Calculated properties

Al(Me-amd)(CH3)2 adsorbed on Al/Ni-terminated NiAl(110), Me-amd: N,N'-dimethylacetamidinate / rev-vdW-DF2 / d_min(Al–Ni), adsorbate Al to surface Ni 2.57 angstrom / nearest-neighbour distance from adsorbate Al to surface Al 2.90 angstrom / d_min(N–Al), adsorbate N to surface Al 2.01 angstrom / internal Al-C bond length of the adsorbate 2.00 angstrom / length of the longest C-N bond within the adsorbed species 1.48 angstrom / internal C-C bond length of the adsorbate 1.50 angstrom